DFT results

HSE06 + SOC run on Rb2C2O4 in Pbam, electrons finished: Seebeck coefficient α for a doping density of 1e+18/cm³ at 300 K = -539 uV/K, Seebeck coefficient α for a doping density of 1e+19/cm³ at 300 K = -342 uV/K, Seebeck coefficient α for a doping density of 1e+20/cm³ at 300 K = -160 uV/K, Seebeck coefficient α for a doping density of 1e+21/cm³ at 300 K = -49 uV/K